First-principles data

At the DFT-PBEsol level, Mn_3/F-TiN(111) (full F layer on the next N sites) (lowest-energy isomer identified, without surface reaction) (remark: the same calculation in r2SCAN+rVV10 missed its lab check; rests on an intact structure that is metastable against reacting with the surface; an idealized termination) shows an E$_b$/n relative to isolated adatoms (positive = attractive) of 1.11 eV, a detachment energy of one atom to an isolated adatom of 2.09 eV and a binding energy per atom relative to free atoms (positive = bound) of 1.23 eV.

According to RPBE, a 5-atom Mg cluster on Ir(111) (lowest form found, unreacted with the surface) (remark: the same calculation in r2SCAN+rVV10 missed its lab check) has an E$_b$/n relative to isolated adatoms (positive = attractive) of -0.08 eV, a detachment energy of one atom to an isolated adatom of -0.09 eV, a ΔE per atom relative to bulk metal of -0.77 eV, a binding energy per atom relative to free atoms (positive = bound) of 2.11 eV and a binding energy relative to separate adsorbed clusters of 3 and 2 atoms (positive if bound) of -0.15 eV.

According to RPBE, titanium cluster (n = 6) on a bare TaN(100) substrate in the distorted cubic phase (lowest-energy isomer identified, without surface reaction) (remark: the same calculation in r2SCAN+rVV10 missed its lab check; the intact adatom is only metastable; a larger cell may hold a lower, longer shape; rests on an intact structure that is metastable against reacting with the surface; a soft, vacancy-free slab, unlike the real crystal) has an E$_b$/n relative to isolated adatoms (positive = attractive) of 0.74 eV.

At the rev-vdW-DF2 level, a 2-atom Pd cluster on Si(111), with one CH3 on each top Si atom (lowest form found, unreacted with the surface) (remark: the same calculation in r2SCAN+rVV10 missed its lab check; may include a change of the surface itself; an atom lies within the surface; the lowest form lies wholly beneath the top layer; a much lower form may have been missed; rests on an intact structure that is metastable against reacting with the surface; a lower structure may have been missed; the heaped form may be barely stable, or a saddle; the flat form isn't level) shows an E$_b$/n relative to isolated adatoms (positive = attractive) of 0.07 eV and a detachment energy of one atom to an isolated adatom of 0.14 eV.

According to rev-vdW-DF2, Mn4 cluster on freestanding monolayer MoS$_2$ with one in 16 top S atoms missing (lowest-energy isomer identified, without surface reaction) (remark: the same calculation in r2SCAN+rVV10 missed its lab check; each separated part has a vacancy of its own) has an E$_b$/n relative to isolated adatoms (positive = attractive) of -0.81 eV and a binding energy relative to separate adsorbed clusters of 2 and 2 atoms (positive if bound) of 0.29 eV.

According to DFT-PBEsol, a 5-atom molybdenum nucleus on the clean IrO$_2$(110) surface (lowest-energy isomer identified, without surface reaction) (remark: the same calculation in r2SCAN+rVV10 missed its lab check; may include a change of the surface itself; rests on an intact structure that is metastable against reacting with the surface; the thin slab distorts) has an E$_b$/n relative to isolated adatoms (positive = attractive) of 0.59 eV and a detachment energy of one atom to an isolated adatom of 0.54 eV.

At the HSE06+D3(BJ)//r2SCAN+rVV10 level, the Al_4 cluster on a 1T-HfS$_2$ monolayer (lowest-energy isomer identified, without surface reaction) (remark: the same calculation in r2SCAN+rVV10 missed its lab check; the program warned about an electronic state) shows an E$_b$/n relative to isolated adatoms (positive = attractive) of 0.08 eV.

According to DFT-PBEsol, In_5 on hydroxylated monoclinic HfO$_2$($\bar{1}$11), terminal OH density 2.3 nm⁻², bridging OH density 2.3 nm⁻² (lowest-energy isomer identified, without surface reaction) (remark: the same calculation in r2SCAN+rVV10 missed its lab check) has an E$_b$/n relative to isolated adatoms (positive = attractive) of 0.47 eV, a detachment energy of one atom to an isolated adatom of 0.72 eV, a binding energy per atom relative to free atoms (positive = bound) of 1.88 eV and a binding energy relative to separate adsorbed clusters of 3 and 2 atoms (positive if bound) of 0.94 eV.

At the r2SCAN+rVV10 level, a 5-atom rhodium cluster supported on the bare (10$\bar{1}$0) surface of wurtzite ZnO (lowest-energy isomer identified, without surface reaction) (remark: this method missed its lab check; the intact adatom is only metastable) shows an E$_b$/n relative to isolated adatoms (positive = attractive) of 1.45 eV and a detachment energy of one atom to an isolated adatom of 2.15 eV.

According to DFT-PBEsol, Ag_2/β-Si$_3$N$_4$(10$\bar{1}$0), NH$_2$ density 4.5 nm⁻², NH density 4.5 nm⁻² (lowest-energy isomer identified, without surface reaction) (remark: the same calculation in r2SCAN+rVV10 missed its lab check; may include a change of the surface itself) has an E$_b$/n relative to isolated adatoms (positive = attractive) of 1.21 eV, a detachment energy of one atom to an isolated adatom of 2.41 eV, a ΔE per atom relative to bulk metal of 1.34 eV and a binding energy per atom relative to free atoms (positive = bound) of 1.75 eV.

According to r2SCAN+rVV10, Mg_3 adsorbed on the (2×1) O/Mo(110) surface with 0.50 ML O in triply coordinated sites (lowest-energy configuration found, surface reaction allowed) (remark: this method missed its lab check; it reacts with the surface, and a lower structure may well be missing) has an E$_b$/n relative to isolated adatoms (positive = attractive) of 0.33 eV, a ΔE per atom relative to bulk metal of -0.72 eV and a binding energy per atom relative to free atoms (positive = bound) of 2.54 eV.

According to r2SCAN+rVV10, a 6-atom Mg cluster on bare TiC(100) (lowest form found, unreacted with the surface) (remark: this method missed its lab check; a larger cell may hold a lower, longer shape) has an E$_b$/n relative to isolated adatoms (positive = attractive) of 0.57 eV, a detachment energy of one atom to an isolated adatom of 0.89 eV, a ΔE per atom relative to bulk metal of 0.08 eV, a binding energy per atom relative to free atoms (positive = bound) of 1.74 eV, a binding energy relative to separate adsorbed clusters of 4 and 2 atoms (positive if bound) of 1.00 eV and a binding energy relative to separate adsorbed clusters of 3 and 3 atoms (positive if bound) of 1.11 eV.